Calculated properties

Rb2Ge2PAs (space group P3m1) / PBEsol / bulk modulus: 36 GPa
Ti2TaMn3 (space group P4/mmm) / MACE-MPA-0 (machine-learned potential) / bulk modulus: 200 GPa
TaZr3Co4 (space group Pmmm) / MACE-MPA-0 (machine-learned potential) / bulk modulus: 132 GPa
Nb2WSiGe5 (space group C2) / PET-MAD-S 1.6 (machine-learned potential) / bulk modulus: 149 GPa
Hf4FeAl2O (space group P-3m1) / SevenNet-0 (machine-learned potential) / bulk modulus: 131 GPa
WRhCoCu (space group F-43m), on the lattice of NbRhCoCu / r²SCAN / bulk modulus: 226 GPa
Mo3Ru2Ni (space group P-6m2) / r²SCAN / bulk modulus: 275 GPa
LaAuIn5 (space group P4/mmm) / PBEsol / bulk modulus: 65 GPa
LiNbFeSn (space group F-43m) / PBEsol / bulk modulus: 157 GPa
BaPbHf2O6 (space group Pmm2) / PBEsol / bulk modulus: 161 GPa
C18H19Br2FeN6O3S2 (space group Cc) / rVV10 (remark: doubtful: the run may have ended in a false, metastable or unconverged electronic or spin state) / bulk modulus: 14 GPa
MnFeF6 (space group R-3), on the lattice of MnNiF6 / PBEsol / bulk modulus: 36 GPa